Computed values

compound, space group, system, theory, magnetic moment [μB/atom]
cobalt nickel oxide CoNiO4, P2/m, "atomically thin sheet, 3 layers", HSE06, 0.17
dicobalt carbide (100) surface, Pnnm, 8.6 Å film, PBEsol, 0.28
CsCl-type SiCo, -, -, PBEsol, 0.27
Fe-Ni compound Fe5Ni, R-3m, -, PBE, 2.30
barium lanthanum iron oxide BaLaFe2O6, Fm-3m, -, PBEsol, 0.64
ordered FeSe0.5Te0.5 (100) surface, Pmmn, 7.8 Å film, LDA, 0.53
iron monoboride (001) surface, Pnma, 4.0 Å film, PBE, 0.98
inverse trirutile iron tellurate, -, -, PBEsol, 0.29